Computed values

DFT-r2SCAN run on tetragonal Pt12ZnSb3 (P4/mmm) finished: imaginary part of the dielectric constant due to interband transitions at 3 eV = 22, imaginary part of the dielectric constant due to interband transitions at 5 eV = 7.6